* InP, slab cut parallel to the (100) plane, about 14 Å thick, with N for the outermost P: PBEsol mean nearest-neighbour distance 2.377 Å, separation of the outermost nuclei along the surface normal 10.22 Å, distance from a substituted site to the nearest host atom in the film 2.060 Å
* Au₂Sb in #194, (0001) facet, 8.6 Å film: r2SCAN mean nearest-neighbour distance 2.741 Å, geometric slab thickness excluding atomic radii 7.322 Å, closest atom–atom distance 2.739 Å
* Bi2SSe2 in R3m, sheet, 1 layer: HSE06+D3 mean nearest-neighbour distance 2.836 Å, separation of the outermost nuclei along the surface normal 6.847 Å, cell length a 4.086 Å
* PbB₂Se₄ in #97, (100) facet, 11.1 Å film: HSE06 mean nearest-neighbour distance 2.207 Å, geometric slab thickness excluding atomic radii 9.713 Å, closest atom–atom distance 2.048 Å
* Ta2MoCrN4 in P-6m2, (11-20) surface, 5.7 Å film: r2SCAN mean nearest-neighbour distance 2.016 Å, geometric slab thickness excluding atomic radii 4.672 Å, closest atom–atom distance 1.959 Å
* Ta₄HfC₅ in #139, (001) facet, 11.2 Å film: r2SCAN mean nearest-neighbour distance 2.183 Å, geometric slab thickness excluding atomic radii 9.107 Å, closest atom–atom distance 2.086 Å
* Pt5Cu in C2/m, (110) surface, 10.7 Å film: r2SCAN mean nearest-neighbour distance 2.635 Å, geometric slab thickness excluding atomic radii 9.521 Å, closest atom–atom distance 2.595 Å
* InGaAs2 in P-4m2, (100) surface, 18.7 Å film: HSE06 mean nearest-neighbour distance 2.523 Å, geometric slab thickness excluding atomic radii 17.27 Å, closest atom–atom distance 2.440 Å
* Ag₃BaSb₂ in #12, (110) facet, 13.2 Å film: r2SCAN mean nearest-neighbour distance 2.896 Å, geometric slab thickness excluding atomic radii 12.12 Å, closest atom–atom distance 2.658 Å
* W₅V₄Nb in #123, (110) facet, 8.7 Å film: r2SCAN mean nearest-neighbour distance 2.604 Å, geometric slab thickness excluding atomic radii 6.858 Å, closest atom–atom distance 2.569 Å
* In₂SeS in #186, 2D sheet, 4 layers: r2SCAN+D3(BJ) mean nearest-neighbour distance 2.583 Å, separation of the outermost nuclei along the surface normal 29.98 Å, mean layer spacing 8.226 Å
* FePd3Cu in Cmcm, (001) surface, 7.7 Å film: PBEsol mean nearest-neighbour distance 2.536 Å, geometric slab thickness excluding atomic radii 5.802 Å, closest atom–atom distance 2.499 Å
* Ga₄CuCo₅ in #123, (110) facet, 8.0 Å film: PBEsol mean nearest-neighbour distance 2.404 Å, geometric slab thickness excluding atomic radii 6.512 Å, closest atom–atom distance 2.351 Å
* Y₂SiSe in #166, (101̄0) facet, 7.0 Å film: r2SCAN mean nearest-neighbour distance 2.795 Å, geometric slab thickness excluding atomic radii 7.000 Å, closest atom–atom distance 2.661 Å
* Sc2Pd2Sn in P4/mbm, (100) surface, 7.5 Å film: r2SCAN mean nearest-neighbour distance 2.756 Å, geometric slab thickness excluding atomic radii 5.792 Å, closest atom–atom distance 2.684 Å
* Sc2PtSn in P4/mmm, (110) surface, 6.9 Å film: r2SCAN mean nearest-neighbour distance 2.854 Å, geometric slab thickness excluding atomic radii 4.880 Å, closest atom–atom distance 2.646 Å